α-GaN, calcium-on-gallium substitution neighboring interstitial hydrogen, charge +1, spin 1/2, about C1 symmetry, nucleus: Ga with 4 N at 1.92 to 1.96 Å, 1.96 Å from the atom with the most spin
functional: DD-PBE0 on HSE06 geometries
remark: the isotropic part lacks core polarization
Fermi contact term for ⁶⁹Ga: -101 MHz
⁶⁹Ga anisotropic hyperfine parameter b (A∥ = a + 2b): 2.45 MHz